DFT results

With r2SCAN meta-GGA, we obtain for an In atom (with a share of the trapped electrons; neighbours O at 2.14, 2.14 and 2.18 Å; nearest metal In at 2.96 Å; 1.87 Å from the defect) at an O vacancy (charge 0; the missing O was bonded to 3 In; nearest metals In at 1.9 Å, In at 2.0 Å, In at 3.0 Å, Zn at 3.3 Å and In at 3.6 Å) in reduced-density amorphous InGaZnO4 (ρ = 4.75 g cm⁻³) (remark: a learned potential made the glass) an excess s-electron population in the atomic sphere over that of the same atom in the absence of the defect of 0.13.